DFT results

Within r2SCAN+rVV10, In2SeS (#187) ((0001) biaxial strain, ε = +2%) is found to have a conduction-band effective mass of 0.12 m_0.

Within PBE+D4, Au2O3 (gold(III) oxide) (#43) is found to have a conduction-band effective mass of 0.92 m_0.

Within optB88-vdW, CaYScTe2Se2 (#10) (remark: doubtful) is found to have a conduction-band effective mass of 0.40 m_0.

Within DFT-PBEsol, ZrTiO4 (P-4m2) (remark: doubtful) is found to have a conduction-band effective mass of 1.00 m_0.

Sc2BiAlO6 (scandium bismuth aluminum oxide) (#146) (+6.75% [11-20]/[0001] shear strain) was studied in DFT-PBE, where its conduction-band effective mass equals 0.90 m_0.

Within DFT-r2SCAN, Sc4InN5 (scandium indium nitride) (#166) is found to have a conduction-band effective mass of 0.41 m_0.

SnSi5C6 (#156) (at 4.5 GPa) was studied in GFN1-xTB (tight binding), where its conduction-band effective mass equals 0.73 m_0.

Within mBJ, YSi2VO8 (#119) (constrained to the InSi2VO8 lattice) (remark: doubtful) is found to have a conduction-band effective mass of 5.49 m_0.

Within DFT-PBE, Pb2HfSnO6 (I4mm) is found to have a conduction-band effective mass of 0.33 m_0.

Within PBE+D3, KLaSn2O6 (potassium lanthanum tin oxide) (#123) (uniaxial strain ∥ [001]: +1%) is found to have a conduction-band effective mass of 0.19 m_0.

TaNbSe5 (tantalum niobium selenide) (#8) was studied in DFT-PBE (remark: doubtful), where its conduction-band effective mass equals 0.88 m_0.

Ge3HfTi2O9 (P4mm) was studied in DFT-r2SCAN, where its conduction-band effective mass equals 0.66 m_0.

Within DFT-PBEsol, NaBiS2 (sodium bismuth sulfide) (#141) ((001) biaxial strain, ε = -1%) is found to have a conduction-band effective mass of 0.14 m_0.

KGaF4 (I-4m2) was studied in DFT-PBE, where its conduction-band effective mass equals 0.71 m_0.

Within DFT-PBEsol, Hf3ZrO8 (hafnium zirconium oxide) (#1) is found to have a conduction-band effective mass of 1.33 m_0.

Within DFT-PBE, Tl3BiF6 (Fm-3m) (at 1 GPa) is found to have a conduction-band effective mass of 0.81 m_0.